Calculated properties

compound	system	theory	remark	result
free-standing defect-free graphene with one Ti adatom, at 4% biaxial tensile strain	-	r2SCAN+rVV10	this method missed its lab check	binding energy (at its deepest site, against the free atom, positive if bound) 1.95 eV; energy relative to the free atom (at the transition state for passing through) 3.63 eV; energy relative to bulk Ti (at its deepest site) 2.93 eV; energy relative to bulk Ti (at the transition state for passing through) 8.51 eV
gaseous FCO⁻	singlet, much stretched, anion of: fluoroformyl radical	ωB97X-D3(BJ)	-	C-O distance 1.159 Å; C-F distance 1.882 Å; F-C-O angle 106 degrees
Cu at the Σ9 (221)[1-10] symmetric tilt grain boundary in fcc Al	interstitial, 4.18 solute atoms per nm²	LAK + Landauer transport	the same calculation in r2SCAN missed its lab check on pure metals' clean boundaries; the solute changed the boundary's structure; may not be converged	specific resistance added to the clean boundary's 0.030 fΩ m²; specific resistance 0.424 fΩ m²; mean electron reflection probability 36.4 %; Landauer conductance per area 0.8594 ×10¹⁵ S/m²
As on S's site in free-standing monolayer 2H-MoS2	-	dielectric-dependent range-separated hybrid r2SCAN	-	most stable charge with Fermi level in mid gap -1 e; highest stable charge 1 e; lowest stable charge -1 e